Calculated properties

formula	case	method	remark	result
a-Al2O3 with OH coverage of 7.2 nm⁻²	surface O atom (bonded to 2 Al; 4.9 Å below the adsorbate-free surface's top heavy atom) beside reacted Hf(NEtMe)4 (turned into C12H33HfN4 (with H from the slab, on O)), θ = 0.45 nm⁻²	r²SCAN ΔSCF on r²SCAN+rVV10 geometries	its lab check passed, but had no case like this; one small patch, and a learned potential made the glass; the surface is metastable, as it has a lower form; other products may be lower	O 1s BE (vs. E_vac of the adsorbate-free surface, one-point calibration to experiment) 534.59 eV; O 1s CLS relative to the substrate component -1.45 eV; O 1s XPS shift due to initial-state effects, measured from the substrate's own peak -1.33 eV; final-state component of the O 1s CLS (referenced to the substrate line) -0.12 eV
amorphous InGaZnO4 cooled from the melt at 3 K/ps	O atom (bonded to 1 In, 1 Ga and 1 Zn; 2.99 Å from the defect) at an O vacancy holding one H (charge +1; as H on metal; the missing O was bonded to 2 In and 1 Ga; nearest metals Ga at 1.8 Å, In at 2.0 Å, In at 2.4 Å, Zn at 3.2 Å and Zn at 3.3 Å)	LAK on r²SCAN geometries	such values missed their lab check; a learned potential made the glass	¹⁷O NMR quadrupolar coupling parameter C_Q 5.52 MHz
He–Ta pair (neutral atoms, isolated)	state: lowest found, energy reference: free atoms	scalar-relativistic MP2	not checked against measurements	interaction potential at an internuclear distance of 0.1 Å 9051.3 eV; interaction potential at an internuclear distance of 0.125 Å 6194.8 eV; interaction potential at an internuclear distance of 0.15 Å 4436.1 eV; interaction potential at an internuclear distance of 0.2 Å 2462.0 eV; interaction potential at an internuclear distance of 0.25 Å 1488.4 eV; interaction potential at an internuclear distance of 0.3 Å 967.5 eV
CHC/ε-TaN(10-11) (N-terminated surface)	-	RPBE//rev-vdW-DF2	the same calculation in rev-vdW-DF2 missed its lab check	formation energy referenced to gas-phase CH4 and H2 2.59 eV
PH3 adsorbed on bare β-Ga2O3(010)	coverage 0.73 per nm², intact	r²SCAN+rVV10	the surface is metastable, as it has a lower form	slab deformation energy 0.35 eV; adsorbate contribution to the deformation energy 0.16 eV; ΔE_int of the deformed adsorbate and slab -1.76 eV; non-local van der Waals contribution to the adsorption energy -0.18 eV; change in zero-point energy upon adsorption 0.10 eV; maximum harmonic frequency of the adsorbate 2531 1/cm
F-covered Mo(100) at a coverage of 1.3 F atoms/nm², starting from the clean surface	reaction F(g) → F(surface), 0.79 nm² surface cell	r²SCAN+rVV10	this method missed its lab check; a rebuilt layer, which a real surface needn't reach; r2SCAN+rVV10's magnetism here may be an artefact	integral reaction energy at this coverage, averaged from zero coverage -5.47 eV
gaseous Rh(SiH3)(CO)3	name: tricarbonyl(silyl)rhodium	binary-encounter-Bethe (BEB) theory on Hartree-Fock orbitals with an ωB97M-V threshold	not checked against measurements; Hartree-Fock's electronic state may differ from DFT's	electron-impact total ionization cross section (TICS) at 70 eV 16.5 Å²; electron-impact total ionization cross section (TICS) at 100 eV 16.5 Å²; electron-impact total ionization cross section (TICS) at 200 eV 13.8 Å²; electron-impact total ionization cross section (TICS) at 500 eV 8.42 Å²; electron-impact total ionization cross section (TICS) at 1000 eV 5.20 Å²
the gas-phase reaction CoCp(CO)2 + Si(OH)(NH2)3 → Co(OSi(NH2)3)(CO)2 + CpH	second reactant: a molecular model of a silanol on nitride; surface modeled: silicon nitride	ωB97M-V//ωB97X-D3(BJ)	not checked against measurements; another of the model's groups binds in the highest saddle, which may lie too low; part of the path wasn't followed, so the barrier may be higher	enthalpy barrier at 298 K with respect to the free reactants on the singlet potential energy surface 119.3 kJ mol⁻¹